Relaxed structures from a DFT study of these cases:
- B on Si's site with added H near the interface of Si4O5N2 on Si(001)
- B on Si's site near the interface of Si4O5N2 on Si(001)

They can include metastable forms and reference structures, such as a clean host or a free molecule. Learned potentials proposed many of the starting structures, and made any amorphous part.

A periodic cell (BH6N22O54Si153, charge +1), relaxed in HSE06:
236
Lattice="11.5491 0 0 0 11.5491 0 -0.5436 -0.5228 28.8671" pbc="T T T"
O 10.92 7.279 0.15
O 0.396 11.35 0.327
O 3.303 11.316 0.342
Si 10.305 11.413 0.519
Si 9.306 3.826 0.567
O 5.155 6.03 0.612
Si 4.943 11.245 0.632
Si 2.2 3.563 0.667
Si 4.576 7.537 0.677
Si 5.183 3.288 0.83
Si 9.482 7.44 0.992
Si 2.276 7.584 1.04
Si 1.848 11.349 1.137
Si 9.569 1.784 1.827
O 5.551 8.072 1.865
Si 5.47 5.235 2.049
Si 1.801 5.522 2.044
Si 9.56 9.569 1.968
Si 5.481 1.457 2.138
Si 1.846 1.827 2.245
Si 9.388 5.509 2.222
Si 5.534 9.663 2.301
Si 1.82 9.423 2.398
Si 7.583 1.717 3.267
Si 11.358 1.857 3.424
Si 7.399 5.597 3.417
Si 11.405 5.553 3.435
Si 7.622 9.647 3.394
Si 3.653 5.559 3.521
Si 11.338 9.452 3.529
Si 3.703 1.721 3.644
Si 3.691 9.568 3.756
Si 7.498 3.645 4.737
Si 7.5 7.603 4.703
Si 7.583 -0.069 4.823
Si 11.355 7.491 4.818
Si 11.36 11.447 4.796
Si 3.701 3.684 4.926
Si 11.377 3.701 4.869
Si 3.699 7.511 4.882
Si 3.644 11.449 5.07
Si 9.405 7.526 6.137
Si 9.471 -0.106 6.205
Si 1.745 3.683 6.242
Si 5.647 3.672 6.221
Si 9.41 3.699 6.169
Si 1.734 7.53 6.19
Si 5.644 7.551 6.185
Si 5.665 11.425 6.235
Si 1.664 -0.114 6.265
Si 9.413 5.629 7.545
Si 1.705 9.47 7.537
Si 9.439 9.469 7.51
Si 1.719 1.784 7.621
Si 5.632 1.772 7.604
Si 9.444 1.797 7.581
Si 1.742 5.628 7.582
Si 5.648 5.626 7.557
Si 5.62 9.472 7.553
Si 3.68 1.758 8.922
Si 3.696 5.636 8.916
Si 11.349 5.636 8.926
Si 3.648 9.49 8.866
Si 7.537 9.469 8.914
Si 11.351 9.48 8.902
Si 7.533 1.775 8.968
Si 11.355 1.785 8.963
Si 7.53 5.633 8.957
Si -0.186 -0.163 10.301
Si 3.659 -0.17 10.27
Si 7.519 -0.174 10.303
Si -0.185 3.705 10.295
Si 3.687 3.684 10.261
Si 7.52 3.707 10.308
Si -0.183 7.587 10.277
Si 3.655 7.596 10.256
Si 7.524 7.57 10.306
Si 5.566 -0.181 11.642
Si 1.766 3.667 11.623
Si 9.446 3.68 11.646
Si 5.563 7.65 11.63
Si 9.464 7.602 11.648
Si 1.758 -0.175 11.661
Si 9.441 -0.167 11.666
Si 5.584 3.711 11.652
Si 1.741 7.564 11.654
Si 9.504 5.637 12.913
Si 5.493 5.707 12.912
Si 5.59 1.741 12.973
Si 1.743 1.754 13.022
Si 9.412 1.753 13.019
Si 1.748 5.588 12.959
Si 1.794 9.474 13.067
Si 5.607 9.523 13.115
Si 9.428 9.498 13.078
Si 7.501 5.806 14.057
Si -0.154 5.495 14.324
Si -0.209 1.685 14.368
Si 7.474 1.733 14.378
Si 3.697 1.786 14.357
Si 3.612 5.708 14.382
Si -0.161 9.414 14.379
Si 3.694 9.45 14.519
Si 7.54 9.626 14.524
Si 7.305 3.876 15.272
Si -0.03 7.423 15.627
Si 7.503 7.558 15.618
Si 3.682 3.74 15.699
Si -0.218 -0.227 15.785
Si 3.752 -0.085 15.788
Si 11.19 3.561 15.771
Si 3.587 7.518 15.961
Si 7.613 -0.002 16.051
Si 9.018 3.874 16.752
Si 5.626 4.468 16.816
Si 9.499 7.109 16.775
B 1.659 7.653 16.816
H 1.713 1.724 16.939
Si 1.711 3.39 16.936
Si 1.743 0.101 16.986
Si 5.715 6.837 16.977
Si 5.578 -0.013 17.312
N 9.281 5.441 17.39
Si 9.663 -0.038 17.481
O 8.284 2.768 17.78
O 1.385 8.044 18.062
O 5.359 10.137 18.195
N 5.632 1.366 18.43
O 6.034 3.965 18.353
N 9.768 7.632 18.422
O 9.47 10.226 18.448
O 10.239 1.112 18.534
O 1.965 3.622 18.518
O 6.263 6.982 18.52
Si 6.888 2.608 18.615
Si 9.672 6.003 18.937
Si 1.846 -0.026 19.368
O 11.091 5.403 19.432
Si 9.381 8.936 19.424
O 3.412 8.688 19.508
Si 4.431 9.956 19.535
N 3.555 -0.089 19.595
Si 1.806 8.424 19.599
Si 4.539 1.33 19.804
N 1.035 1.484 19.938
Si 7.126 7.069 19.896
Si 10.851 1.313 20.043
Si 1.92 3.024 20.05
N 7.795 8.672 20.016
N 1.178 10.015 20.008
O 7.398 2.312 20.107
N 8.465 5.925 20.118
O 1.326 7.112 20.488
N 3.475 2.52 20.585
O 10.386 9.029 20.745
O 7.549 -0.3 20.823
Si 0.424 5.713 20.755
O 5.404 9.712 20.794
O 10.609 -0.014 20.913
O 10.149 2.486 20.908
O 1.334 4.322 20.913
H 6.13 6.851 20.946
Si 7.006 9.745 21.076
Si 7.046 1.188 21.243
Si -0.093 10.192 21.175
N 5.365 1.163 21.341
Si 9.018 5.662 21.725
N 10.764 5.903 21.999
H 2.908 0.509 22.085
Si 3.883 1.603 22.091
O 8.652 4.167 22.21
Si 9.255 2.677 22.277
O 7.988 1.671 22.458
O 8.094 6.711 22.537
O 7.294 9.269 22.603
O 0.582 10.36 22.643
Si 7.218 7.815 23.321
O 5.635 7.424 23.369
O 10.165 2.444 23.576
O 3.958 2.036 23.653
H 1.236 4.72 23.73
Si 10.964 6.179 23.704
O 10.805 7.759 24.061
Si 1.02 10.882 24.153
H 7.076 4.373 24.339
N 0.854 5.464 24.296
O 3.234 8.08 24.341
O 2.517 -0.057 24.363
O 9.638 5.555 24.418
O 0.045 0.536 24.584
Si 4.712 7.505 24.699
Si 3.589 1.034 24.928
Si 10.493 1.653 24.946
N 7.828 7.75 24.916
N 0.888 9.479 25.115
N 7.116 4.952 25.165
Si 8.386 6.09 25.306
Si 10.914 8.753 25.347
O 4.915 0.256 25.426
O 4.615 6.021 25.377
Si 2.201 8.488 25.545
O 9.793 9.904 25.458
O 9.222 0.907 25.612
N 5.377 8.613 25.834
O 11.032 2.754 25.983
Si 1.345 5.537 25.955
Si 7.058 8.829 26.042
N 7.274 10.55 26.039
O 3.046 1.951 26.139
Si 5.745 5.14 26.171
O 1.809 7.062 26.206
Si 8.904 11.008 26.265
O 2.474 4.458 26.376
Si 5.928 -0.089 26.666
O 10.903 7.897 26.709
O 2.958 9.358 26.661
N 5.102 3.674 26.801
N 8.88 6.158 26.926
Si 3.407 3.292 27.016
N 0.002 5.237 26.995
Si 4.452 9.092 27.187
O 6.471 1.294 27.31
Si -0.396 3.6 27.349
O 6.309 6.024 27.42
Si 10.468 6.5 27.415
O 7.462 8.372 27.55
Si 6.071 2.747 27.938
Si 7.642 6.789 27.938
N 5.093 10.532 27.89
O 9.228 11.01 27.855
O 0.709 2.838 28.231
O 4.376 7.893 28.248
O 9.869 3.574 28.293
O 7.421 3.422 28.508
H 1.215 7.291 28.55
N 3.185 2.999 28.73

A periodic cell (BH6N22O54Si153, net moment 1 μB), relaxed in HSE06:
236
Lattice="11.5491 0 0 0 11.5491 0 -0.5436 -0.5228 28.8671" pbc="T T T"
O 10.919 7.277 0.146
O 3.302 11.317 0.341
O 0.396 11.351 0.326
Si 10.304 11.414 0.52
Si 9.306 3.827 0.566
O 5.154 6.031 0.613
Si 4.943 11.246 0.632
Si 2.2 3.566 0.664
Si 4.576 7.538 0.677
Si 5.183 3.291 0.829
Si 9.482 7.44 0.99
Si 2.277 7.586 1.042
Si 1.848 11.351 1.137
Si 9.569 1.786 1.828
O 5.553 8.075 1.863
Si 1.802 5.523 2.045
Si 9.56 9.569 1.969
Si 5.481 1.46 2.136
Si 5.47 5.237 2.051
Si 1.846 1.831 2.243
Si 9.387 5.51 2.221
Si 5.534 9.666 2.302
Si 1.82 9.425 2.398
Si 7.583 1.72 3.268
Si 11.36 1.86 3.423
Si 7.399 5.599 3.419
Si 11.404 5.556 3.436
Si 7.622 9.649 3.397
Si 3.653 5.561 3.523
Si 11.339 9.454 3.53
Si 3.702 1.724 3.643
Si 3.691 9.571 3.757
Si 7.498 3.647 4.741
Si 7.501 7.606 4.708
Si 7.584 -0.066 4.825
Si 11.355 7.494 4.821
Si 11.362 11.451 4.796
Si 3.702 3.686 4.928
Si 11.378 3.703 4.871
Si 3.699 7.515 4.886
Si 3.644 11.453 5.069
Si 9.406 7.53 6.142
Si 9.474 -0.101 6.205
Si 1.746 3.685 6.246
Si 5.647 3.674 6.225
Si 9.412 3.701 6.172
Si 1.734 7.534 6.195
Si 5.644 7.555 6.19
Si 5.664 11.43 6.235
Si 1.666 -0.109 6.266
Si 9.416 5.631 7.548
Si 1.706 9.476 7.541
Si 9.442 9.477 7.513
Si 1.721 1.787 7.626
Si 5.631 1.774 7.608
Si 9.448 1.799 7.585
Si 1.743 5.631 7.587
Si 5.648 5.629 7.561
Si 5.619 9.48 7.557
Si 3.68 1.761 8.93
Si 3.697 5.638 8.922
Si 11.351 5.637 8.932
Si 3.647 9.497 8.872
Si 7.538 9.485 8.914
Si 11.354 9.487 8.908
Si 7.536 1.775 8.97
Si 11.358 1.788 8.97
Si 7.532 5.635 8.959
Si -0.182 -0.158 10.313
Si 3.657 -0.166 10.283
Si 7.52 -0.164 10.317
Si -0.18 3.707 10.305
Si 3.685 3.686 10.27
Si 7.522 3.705 10.308
Si -0.178 7.592 10.279
Si 3.655 7.601 10.259
Si 7.528 7.582 10.294
Si 1.768 3.667 11.639
Si 9.445 3.677 11.648
Si 9.461 7.611 11.64
Si 5.574 7.665 11.618
Si 1.759 -0.17 11.682
Si 5.563 -0.166 11.657
Si 9.446 -0.158 11.679
Si 5.588 3.712 11.654
Si 1.743 7.567 11.661
Si 9.504 5.645 12.896
Si 5.507 5.722 12.889
Si 5.568 1.757 12.999
Si 9.426 1.762 13.04
Si 1.753 5.593 12.968
Si 1.74 1.758 13.05
Si 1.794 9.471 13.082
Si 5.606 9.526 13.117
Si 9.438 9.498 13.081
Si 7.507 5.805 14.05
Si -0.172 5.481 14.311
Si -0.204 1.685 14.41
Si 7.473 1.736 14.378
Si 3.682 1.799 14.406
Si 3.648 5.711 14.359
Si -0.163 9.4 14.398
Si 3.702 9.447 14.53
Si 7.544 9.628 14.52
Si 7.308 3.878 15.272
Si -0.014 7.393 15.627
Si 7.511 7.558 15.613
Si 3.642 3.787 15.716
Si -0.196 -0.245 15.795
Si 3.732 -0.099 15.8
Si 11.234 3.579 15.798
Si 3.586 7.498 15.953
Si 7.615 -0.003 16.052
Si 9.038 3.871 16.736
Si 5.615 4.47 16.798
Si 9.511 7.101 16.768
B 1.669 7.556 16.83
Si 1.74 0.185 16.998
H 1.706 1.689 16.967
Si 1.692 4.105 16.994
Si 5.717 6.833 16.964
Si 5.57 -0.021 17.301
N 9.274 5.439 17.39
Si 9.675 -0.045 17.473
O 8.286 2.767 17.766
O 1.397 7.987 18.073
O 5.363 10.132 18.196
O 6.03 3.961 18.337
N 5.634 1.358 18.424
N 9.773 7.626 18.42
O 9.471 10.221 18.446
O 10.233 1.103 18.539
O 1.993 3.62 18.528
O 6.263 6.982 18.513
Si 6.887 2.607 18.598
Si 9.673 5.998 18.931
Si 1.842 -0.043 19.337
O 11.086 5.392 19.439
Si 9.387 8.932 19.419
O 3.416 8.677 19.514
Si 4.428 9.951 19.532
N 3.555 -0.099 19.602
Si 1.809 8.403 19.593
Si 4.535 1.323 19.792
Si 7.126 7.068 19.884
Si 10.861 1.304 20.04
N 1.037 1.472 19.953
Si 1.918 3.014 20.033
N 7.799 8.668 20.012
N 1.182 9.994 20.009
O 7.396 2.314 20.096
N 8.466 5.925 20.116
O 1.33 7.098 20.507
N 3.474 2.512 20.585
O 10.383 9.022 20.749
O 7.552 -0.303 20.819
Si 0.43 5.699 20.756
O 5.406 9.704 20.792
O 10.612 -0.023 20.915
O 10.148 2.475 20.907
O 1.326 4.305 20.927
H 6.137 6.85 20.941
Si 7.007 9.743 21.065
Si 7.043 1.187 21.227
Si -0.087 10.182 21.165
N 5.365 1.157 21.335
Si 9.018 5.656 21.716
N 10.762 5.897 22
H 2.914 0.495 22.09
Si 3.881 1.595 22.077
O 8.654 4.163 22.21
Si 9.252 2.67 22.266
O 7.982 1.669 22.449
O 8.096 6.696 22.549
O 7.296 9.264 22.597
O 0.578 10.351 22.645
Si 7.22 7.812 23.311
O 5.636 7.421 23.369
O 3.956 2.032 23.645
O 10.155 2.438 23.575
H 1.278 4.765 23.704
Si 10.962 6.176 23.698
O 10.798 7.756 24.062
Si 1.017 10.877 24.145
H 7.075 4.379 24.333
N 0.854 5.465 24.296
O 3.233 8.078 24.343
O 2.513 -0.062 24.369
O 9.645 5.55 24.431
O 0.042 0.531 24.587
Si 4.713 7.505 24.696
Si 3.588 1.034 24.917
Si 10.49 1.649 24.94
N 7.826 7.749 24.913
N 0.887 9.476 25.115
N 7.117 4.951 25.163
Si 8.386 6.091 25.301
Si 10.913 8.75 25.343
O 4.912 0.255 25.425
O 4.615 6.021 25.377
Si 2.199 8.486 25.545
O 9.791 9.901 25.462
O 9.222 0.905 25.616
N 5.376 8.613 25.832
O 11.029 2.749 25.982
Si 1.345 5.536 25.951
Si 7.057 8.828 26.037
N 7.273 10.55 26.039
O 3.049 1.951 26.134
Si 5.747 5.14 26.169
O 1.812 7.06 26.211
Si 8.903 11.006 26.265
O 2.474 4.458 26.375
Si 5.925 -0.09 26.662
O 10.903 7.896 26.708
O 2.957 9.357 26.662
N 5.103 3.674 26.799
N 8.878 6.159 26.924
Si 3.407 3.29 27.011
N 0 5.236 26.991
Si 4.451 9.092 27.185
O 6.468 1.292 27.309
Si -0.397 3.599 27.344
O 6.309 6.022 27.42
Si 10.466 6.499 27.411
O 7.459 8.373 27.547
Si 6.07 2.747 27.937
Si 7.641 6.79 27.936
N 5.091 10.532 27.889
O 9.225 11.007 27.857
O 0.709 2.84 28.228
O 4.377 7.892 28.246
O 9.869 3.574 28.292
O 7.422 3.42 28.505
H 1.216 7.292 28.55
N 3.186 3 28.726

A periodic cell (BH6N22O54Si153, charge -1), relaxed in HSE06:
236
Lattice="11.5491 0 0 0 11.5491 0 -0.5436 -0.5228 28.8671" pbc="T T T"
O 10.915 7.279 0.144
O 3.298 11.319 0.34
O 0.392 11.354 0.324
Si 10.3 11.417 0.521
Si 9.304 3.828 0.558
O 5.147 6.034 0.61
Si 4.94 11.251 0.627
Si 2.195 3.569 0.661
Si 4.573 7.544 0.673
Si 5.174 3.292 0.824
Si 9.478 7.445 0.989
Si 2.275 7.586 1.044
Si 1.844 11.354 1.138
Si 9.568 1.789 1.827
O 5.558 8.08 1.852
Si 5.465 5.239 2.048
Si 1.803 5.524 2.05
Si 9.561 9.572 1.971
Si 5.479 1.464 2.133
Si 1.845 1.834 2.242
Si 9.388 5.511 2.217
Si 5.535 9.669 2.298
Si 1.818 9.427 2.399
Si 7.582 1.721 3.268
Si 11.359 1.861 3.425
Si 7.399 5.597 3.418
Si 11.403 5.556 3.44
Si 7.621 9.649 3.398
Si 3.655 5.562 3.529
Si 11.339 9.455 3.533
Si 3.702 1.726 3.643
Si 3.693 9.57 3.754
Si 7.499 3.647 4.745
Si 7.502 7.605 4.71
Si 7.585 -0.066 4.825
Si 11.355 7.496 4.827
Si 11.364 11.451 4.797
Si 3.705 3.684 4.934
Si 11.378 3.702 4.876
Si 3.702 7.517 4.891
Si 3.645 11.452 5.068
Si 9.406 7.532 6.15
Si 9.476 -0.102 6.205
Si 5.651 3.67 6.234
Si 9.413 3.698 6.179
Si 1.737 7.535 6.2
Si 5.647 7.557 6.198
Si 5.664 11.429 6.235
Si 1.669 -0.111 6.267
Si 1.748 3.683 6.251
Si 1.71 9.477 7.548
Si 9.444 9.482 7.522
Si 1.725 1.782 7.63
Si 5.636 1.765 7.616
Si 9.452 1.791 7.591
Si 1.747 5.629 7.591
Si 5.653 5.628 7.567
Si 9.419 5.63 7.554
Si 5.623 9.484 7.566
Si 3.684 1.752 8.938
Si 3.7 5.636 8.928
Si 11.355 5.635 8.938
Si 3.651 9.498 8.882
Si 7.541 9.496 8.929
Si 11.358 9.488 8.916
Si 7.541 1.758 8.979
Si 11.363 1.78 8.976
Si 7.536 5.635 8.967
Si -0.173 -0.162 10.331
Si 3.66 -0.169 10.303
Si -0.174 3.7 10.306
Si 3.689 3.68 10.272
Si 7.527 3.692 10.302
Si -0.171 7.591 10.285
Si 3.66 7.601 10.266
Si 7.535 7.59 10.297
Si 7.528 -0.166 10.361
Si 1.772 3.662 11.642
Si 5.598 3.699 11.648
Si 9.446 3.664 11.643
Si 9.467 7.617 11.643
Si 5.583 7.669 11.621
Si 1.763 -0.176 11.708
Si 5.556 -0.168 11.695
Si 9.471 -0.163 11.72
Si 1.749 7.564 11.669
Si 9.498 5.638 12.872
Si 5.528 5.712 12.866
Si 5.554 1.768 13.029
Si 1.757 5.587 12.968
Si 1.745 1.761 13.068
Si 9.454 1.773 13.07
Si 1.802 9.459 13.107
Si 5.593 9.509 13.149
Si 9.476 9.48 13.119
Si 7.515 5.794 14.045
Si -0.194 5.476 14.279
Si 3.683 5.693 14.323
Si 7.481 1.736 14.378
Si -0.178 1.74 14.462
Si 3.666 1.837 14.452
Si -0.127 9.352 14.465
Si 7.555 9.612 14.522
Si 3.689 9.394 14.581
Si 7.327 3.872 15.28
Si 7.534 7.543 15.614
Si 0.07 7.311 15.672
Si -0.18 -0.234 15.791
Si 3.732 -0.108 15.79
Si 3.571 3.842 15.761
Si -0.223 3.658 15.857
Si 7.619 -0.011 16.045
Si 3.538 7.4 15.972
Si 9.08 3.867 16.727
Si 5.607 4.461 16.775
Si 9.55 7.082 16.75
Si 5.714 6.82 16.936
Si 1.751 0.223 16.986
H 1.74 1.723 16.993
B 1.687 6.936 16.977
Si 1.708 4.617 17.084
Si 5.569 -0.029 17.292
N 9.278 5.434 17.4
Si 9.683 -0.04 17.46
O 8.294 2.765 17.753
O 1.445 7.736 18.135
O 5.361 10.131 18.199
O 6.031 3.957 18.321
N 5.639 1.355 18.408
N 9.77 7.632 18.408
O 9.466 10.231 18.439
O 10.227 1.11 18.53
O 1.974 3.803 18.53
O 6.258 6.977 18.496
Si 6.893 2.609 18.576
Si 9.676 6.009 18.932
Si 1.84 -0.046 19.304
Si 9.383 8.937 19.401
O 11.086 5.418 19.464
O 3.416 8.672 19.523
Si 4.416 9.947 19.528
N 3.55 -0.096 19.597
Si 1.809 8.333 19.565
Si 4.528 1.331 19.764
N 1.049 1.511 19.9
Si 7.12 7.074 19.86
Si 10.88 1.32 20.016
Si 1.918 3.078 19.976
N 7.793 8.674 19.998
N 1.177 9.967 19.953
O 7.394 2.317 20.082
N 8.462 5.937 20.115
N 3.473 2.54 20.537
O 1.332 7.107 20.617
O 10.368 9.033 20.741
O 7.542 -0.299 20.817
Si 0.432 5.711 20.784
O 5.399 9.71 20.793
O 10.656 -0.011 20.896
O 10.146 2.474 20.899
H 6.138 6.862 20.928
O 1.314 4.308 20.961
Si 7 9.744 21.05
Si -0.069 10.173 21.122
Si 7.029 1.194 21.21
N 5.35 1.173 21.319
Si 9.007 5.655 21.709
Si 3.86 1.629 22.038
N 10.742 5.893 22.014
H 2.871 0.548 22.063
Si 9.243 2.667 22.248
O 8.642 4.16 22.204
O 7.969 1.671 22.437
O 8.084 6.679 22.566
O 7.293 9.259 22.586
O 0.594 10.338 22.616
Si 7.212 7.812 23.302
O 5.626 7.424 23.369
O 3.946 2.045 23.62
O 10.137 2.439 23.569
H 1.3 4.812 23.68
Si 10.945 6.173 23.699
O 10.777 7.754 24.07
Si 1.014 10.873 24.111
H 7.068 4.387 24.336
N 0.841 5.467 24.296
O 3.224 8.08 24.341
O 2.507 -0.057 24.352
O 9.641 5.545 24.452
O 0.032 0.523 24.56
Si 4.705 7.511 24.692
Si 3.582 1.046 24.888
Si 10.489 1.647 24.923
N 7.813 7.756 24.91
N 0.879 9.479 25.101
N 7.108 4.957 25.168
Si 8.377 6.1 25.3
Si 10.906 8.754 25.34
O 4.905 0.268 25.411
O 4.607 6.03 25.382
Si 2.188 8.49 25.538
O 9.782 9.902 25.468
O 9.225 0.908 25.618
N 5.366 8.623 25.827
Si 1.335 5.541 25.946
O 11.039 2.741 25.971
Si 7.047 8.836 26.031
N 7.265 10.558 26.035
O 3.045 1.96 26.113
Si 5.739 5.149 26.171
O 1.805 7.064 26.211
Si 8.897 11.011 26.265
O 2.466 4.465 26.377
Si 5.913 -0.08 26.65
O 10.903 7.904 26.711
O 2.944 9.362 26.657
N 5.095 3.682 26.798
N 8.868 6.173 26.925
Si 3.4 3.293 27.001
N -0.011 5.239 26.984
Si 4.439 9.1 27.179
O 6.459 1.3 27.301
Si -0.405 3.598 27.33
O 6.301 6.029 27.425
Si 10.459 6.505 27.407
O 7.445 8.383 27.545
Si 6.061 2.752 27.934
Si 7.633 6.802 27.936
N 5.08 10.542 27.88
O 9.216 11.011 27.858
O 0.696 2.848 28.23
O 4.366 7.9 28.241
O 9.853 3.565 28.267
O 7.411 3.423 28.51
H 1.213 7.286 28.552
N 3.177 2.997 28.718

A periodic cell (BH7N22O54Si153), relaxed in r2SCAN:
237
Lattice="11.5491 0 0 0 11.5491 0 -0.5436 -0.5228 28.8671" pbc="T T T"
O 10.915 7.29 0.148
O 0.399 11.349 0.299
O 3.307 11.322 0.323
Si 10.304 11.416 0.496
Si 9.303 3.841 0.563
O 5.156 6.024 0.591
Si 4.949 11.249 0.625
Si 2.199 3.56 0.652
Si 4.575 7.534 0.651
Si 5.199 3.284 0.822
Si 9.473 7.443 0.993
Si 2.274 7.587 1.011
Si 1.849 11.35 1.12
Si 9.563 1.787 1.808
O 5.553 8.07 1.84
Si 5.474 5.234 2.036
Si 1.793 5.524 2.019
Si 9.554 9.575 1.955
Si 5.486 1.457 2.132
Si 1.839 1.826 2.231
Si 9.38 5.514 2.222
Si 5.534 9.662 2.288
Si 1.819 9.421 2.378
Si 7.584 1.718 3.263
Si 11.353 1.855 3.411
Si 7.393 5.601 3.414
Si 11.403 5.554 3.425
Si 7.618 9.649 3.388
Si 3.649 5.556 3.503
Si 11.338 9.452 3.512
Si 3.698 1.721 3.632
Si 3.688 9.564 3.742
Si 7.495 3.647 4.734
Si 7.497 7.605 4.703
Si 7.581 -0.07 4.819
Si 11.353 7.493 4.809
Si 11.359 11.444 4.787
Si 3.697 3.683 4.916
Si 11.375 3.7 4.859
Si 3.696 7.508 4.873
Si 3.641 11.445 5.057
Si 9.405 7.525 6.134
Si 9.472 -0.111 6.199
Si 1.742 3.68 6.238
Si 5.642 3.67 6.217
Si 9.411 3.698 6.165
Si 1.732 7.528 6.186
Si 5.638 7.549 6.183
Si 5.659 11.422 6.228
Si 1.664 11.432 6.258
Si 9.413 5.627 7.545
Si 1.704 9.467 7.537
Si 9.44 9.467 7.511
Si 1.718 1.78 7.617
Si 5.626 1.767 7.599
Si 9.446 1.792 7.576
Si 1.74 5.625 7.581
Si 5.645 5.624 7.556
Si 5.614 9.471 7.553
Si 3.677 1.753 8.924
Si 3.693 5.632 8.919
Si 11.348 5.631 8.93
Si 3.644 9.485 8.871
Si 7.534 9.468 8.913
Si 11.351 9.475 8.906
Si 7.533 1.766 8.96
Si 11.355 1.778 8.962
Si 7.528 5.63 8.957
Si -0.184 -0.168 10.307
Si 3.656 -0.174 10.277
Si 7.521 -0.176 10.306
Si -0.185 3.697 10.299
Si 3.683 3.678 10.265
Si 7.518 3.695 10.301
Si -0.181 7.582 10.285
Si 3.652 7.591 10.265
Si 7.523 7.569 10.307
Si 5.568 -0.186 11.646
Si 1.763 3.662 11.632
Si 9.439 3.667 11.644
Si 5.564 7.648 11.636
Si 1.757 -0.187 11.674
Si 9.443 -0.179 11.675
Si 5.585 3.703 11.651
Si 1.74 7.558 11.669
Si 9.462 7.597 11.653
Si 9.496 5.624 12.907
Si 5.496 5.699 12.912
Si 1.741 1.746 13.033
Si 5.584 1.736 12.98
Si 9.413 1.745 13.028
Si 1.744 5.577 12.975
Si 1.795 9.467 13.091
Si 5.6 9.522 13.125
Si 9.446 9.489 13.095
Si 7.502 5.801 14.066
Si -0.177 5.5 14.325
Si -0.21 1.675 14.386
Si 7.47 1.724 14.385
Si 3.695 1.78 14.375
Si 3.625 5.713 14.383
Si -0.155 9.373 14.417
Si 3.701 9.423 14.544
Si 7.544 9.612 14.525
Si 7.299 3.867 15.279
Si 7.515 7.553 15.637
Si 3.683 3.744 15.704
Si 0.037 7.388 15.665
Si -0.205 -0.245 15.795
Si 3.745 -0.099 15.799
Si 11.195 3.562 15.775
Si 3.529 7.5 15.975
Si 7.613 -0.017 16.059
Si 9.021 3.864 16.75
Si 5.623 4.477 16.826
Si 9.538 7.106 16.763
H 1.711 1.742 16.946
Si 1.742 0.117 17.006
Si 1.713 3.462 16.952
Si 5.685 6.851 16.958
B 1.655 7.283 16.97
Si 5.575 -0.029 17.32
H 1.702 6.095 17.324
N 9.268 5.434 17.382
Si 9.675 -0.045 17.484
O 8.292 2.763 17.793
O 1.381 8.242 18.02
O 5.35 10.125 18.215
N 5.64 1.358 18.443
O 6.04 3.97 18.366
N 9.781 7.618 18.431
O 10.243 1.113 18.541
O 1.987 3.613 18.541
O 6.235 6.987 18.515
O 9.478 10.224 18.462
Si 6.891 2.609 18.623
Si 9.661 5.985 18.929
Si 1.837 -0.024 19.383
O 11.063 5.351 19.437
Si 9.388 8.924 19.426
N 3.551 -0.09 19.616
Si 1.77 8.444 19.555
O 3.398 8.682 19.581
Si 4.415 9.942 19.558
Si 4.54 1.323 19.813
Si 7.107 7.067 19.881
N 1.03 1.491 19.969
N 7.793 8.664 20.009
N 1.162 10.043 20.043
Si 10.847 1.324 20.051
O 7.398 2.326 20.124
Si 1.921 3.025 20.068
N 8.446 5.913 20.109
O 1.292 7.114 20.462
N 3.48 2.521 20.605
Si 0.419 5.714 20.735
O 7.562 -0.297 20.807
O 10.367 9.038 20.771
O 5.409 9.719 20.812
O 10.581 0.01 20.943
O 10.139 2.516 20.895
O 1.335 4.326 20.931
H 6.126 6.852 20.945
Si 7.015 9.748 21.065
Si 7.052 1.185 21.247
Si -0.112 10.21 21.186
N 5.371 1.155 21.36
Si 9.009 5.658 21.709
N 10.754 5.894 21.991
H 2.912 0.509 22.107
Si 3.886 1.602 22.099
O 8.63 4.171 22.226
Si 9.252 2.686 22.269
O 7.999 1.661 22.467
O 8.104 6.71 22.545
O 7.317 9.281 22.601
O 0.546 10.376 22.671
Si 7.233 7.825 23.312
O 5.645 7.435 23.364
O 10.182 2.458 23.56
O 3.952 2.048 23.665
H 1.289 4.774 23.7
Si 10.965 6.179 23.687
O 10.802 7.764 24.044
Si 1.012 10.893 24.163
H 7.071 4.394 24.315
N 0.861 5.475 24.291
O 3.23 8.095 24.334
O 2.519 -0.067 24.377
O 9.655 5.552 24.437
O 0.059 0.561 24.621
Si 4.711 7.516 24.684
Si 3.584 1.037 24.93
Si 10.49 1.675 24.937
N 7.84 7.755 24.914
N 0.882 9.487 25.126
N 7.114 4.955 25.154
Si 8.391 6.09 25.302
Si 10.906 8.759 25.328
O 4.919 0.268 25.427
O 4.604 6.028 25.363
O 9.793 9.923 25.423
Si 2.2 8.504 25.543
O 9.209 0.928 25.592
N 5.382 8.621 25.822
Si 1.35 5.551 25.949
O 11.005 2.787 25.977
Si 7.064 8.834 26.032
N 7.276 10.556 26.024
O 3.032 1.946 26.148
Si 5.738 5.145 26.156
O 1.816 7.077 26.213
Si 8.904 11.022 26.236
O 2.478 4.468 26.376
Si 5.937 -0.081 26.659
O 10.88 7.911 26.7
O 2.962 9.381 26.655
N 5.1 3.674 26.786
N 8.872 6.151 26.93
Si 3.404 3.293 27.011
N 0.008 5.256 26.995
Si 4.457 9.102 27.173
O 6.494 1.3 27.303
Si -0.39 3.619 27.345
O 6.296 6.033 27.407
Si 10.46 6.51 27.411
O 7.461 8.38 27.548
O 9.234 11.018 27.829
Si 6.082 2.757 27.924
Si 7.63 6.791 27.938
N 5.104 10.538 27.884
O 0.728 2.834 28.196
O 4.38 7.888 28.22
O 9.896 3.601 28.322
O 7.437 3.45 28.47
H 1.211 7.308 28.523
N 3.194 2.997 28.728
